Computed values

DFT-HSE06 predicts that Cl on N's site in Si2ON2 (Cmc21) has a nearest-neighbor Cl-Si distance (charge state +2) of 2.12 Å, a distance of the Cl atom from the lattice site, charge +2 of 0.57 Å, a nearest-neighbor Cl-Si distance (charge state 0) of 2.10 Å, a distance of the Cl atom from the lattice site, charge 0 of 2.09 Å, a nearest-neighbor Cl-Si distance (charge state -1) of 2.40 Å and a distance of the Cl atom from the lattice site, charge -1 of 2.10 Å.
rev-vdW-DF2 predicts that Al(CH3CH(CH2)CH3)I on the Al-terminated Al3Ti(110) surface (remark: some starts fell apart, so it may be short-lived) has a net Bader charge of the adsorbate of -0.52 e, a ΔΦ (after minus before adsorption) at one adsorbate per 1.4 nm² of 0.02 eV and a maximum harmonic vibrational wavenumber of the adsorbate of 3001 cm^-1.
scalar-relativistic MP2 gives an isolated pair of neutral Br and Y atoms (lowest electronic state found, relative to the separate atoms) (remark: not checked against measurements; less sure, as one determinant describes the pair poorly) a pair interaction energy at an interatomic distance of 1.2 Å of 82.99 eV.
CCSD(T)//ωB97X-D3(BJ) gives gaseous RhOF (name: fluorooxorhodium) (remark: not checked against measurements) an IE_ad of 10.12 eV, a vertical EA of 2.58 eV, an adiabatic electron affinity EA_ad of 2.73 eV and a vertical electron detachment energy of the anion of 2.87 eV.